- W(CO)6 adsorbed on the α-cristobalite SiO2 (101) surface with 2.4 OSiMe3 nm⁻² and 2.4 OH nm⁻², coverage 0.61 per nm², intact: HSE06-D3//r²SCAN+rVV10 (remark: not checked against measurements; one of several forms of this termination) adsorbate binding energy E_b (more negative = stronger binding) -0.57 eV